Calculated properties

[WC] (100) lead diselenide surface [I4/mcm], 12.8 Å slab: WF = 4.77 eV
[r2SCAN+D4] (11-20) BaMgAu2Al2 surface [P-3m1], 6.7 Å slab: γ_surf = 1.01 J/m²
[HISS] CaAl2Se4, (100) film, about 7 Å thick, orientation given in the ordered crystal's axes, with tellurium in place of the outermost selenium: ionization energy = 6.73 eV
[HSE06] Ti8Al2CN3O2 [Cm] (remark: doubtful: it includes the strain energy of another functional's geometry): formation energy = -1.65 eV atom⁻¹
[r2SCAN] Ba4BiI5 [Immm], neutral Ba vacancy (7-fold site), 30-atom cell: net spin magnetic moment per cell = 2 μ_B
[PBEsol] Ag5Cu4 [C2/m], substitutional Ni impurity at the Ag site (NiAg) (site 2 of 3), 1 out of 20: energy of substitution = 0.45 eV
[AM05] Pd5Au [C2/m]: DOS within ~0.2 eV of EF = 1.881 states/eV per atom
[PBEsol] Ir3Rh, (0001) film, ≈11-Å-thick layer: WF = 5.65 eV
[r2SCAN] (11-20) SrAu2AgZn2 surface [P-3m1], 4.5 Å slab (remark: doubtful): DOS within ~0.2 eV of EF = 0.327 states/eV per atom
[PBEsol] Be2Mg4TeSe2S3 [Cm]: mean atomic volume = 22.2 Å³ per atom
[r2SCAN] Zr4SnSe10, sheet: ionization energy = 6.11 eV
[PBEsol] Ca3RhGa3Ge2 [P-62m], neutral vacant Ga site (VGa), 27-atom simulation cell, with respect to the elemental phases: formation enthalpy = 1.87 eV